First-principles data

Within vdW-DF2, InSiTe3 (P-31m) (-0.5% biaxial strain in the (0001) plane) is found to have a theoretical band gap of 0.00 eV.
Within r²SCAN+D3(BJ), TiCaCl6 (R-3m, no. 166) (remark: doubtful: it relaxed to a cell whose proportions differ from the given one's by over 8%) is found to have a static dielectric constant of 5.7.
FeZr2Hf4As2 (Amm2, no. 38) (-2% uniaxial strain along [010]) was studied in HSE06 hybrid DFT, where its theoretical band gap equals 0.00 eV.
Within revTPSS, Ga3Mg3Si2SbO14 (P321, no. 150) is found to have a theoretical band gap of 3.12 eV.
Within DFT (PBEsol), NiCoRu4Ta2 (P4/mmm, no. 123) (-1% uniaxial strain along [001]) (remark: doubtful) is found to have an energy relative to the unstrained cell of 0.852 meV/atom.
Within r²SCAN+SOC, Ag4Sb (C2/m) is found to have a formation energy of 0.06 eV/atom.
Within r2SCAN meta-GGA, SnLi2Te3 (Cc, no. 9) is found to have a formation energy of -0.70 eV/atom.
Ti6Nb3FeRu2 (Cmmm) was studied in HISS, where its theoretical band gap equals 0.00 eV.